First-principles data

| Formula | System | Functional | Remark | Areal number density of film O to electrode Zr contacts [per nm²] | Length of the shortest contact between oxygen in the film and zirconium in the electrode [Å] | Mean contact distance between the film's oxygen and the electrode's zirconium atoms [Å] |
|---|---|---|---|---|---|---|
| wurtzite-type ZnO(0001) capacitor with Zr-terminated ZrN(111) electrodes at zero bias | 8 cation planes thick, rock-salt ZrN strained to fit the film, single domain, at the interface that the polarization points away from | r2SCAN+rVV10 | not checked against measurements; an interface reacted | 33.3 | 2.09 | 2.10 |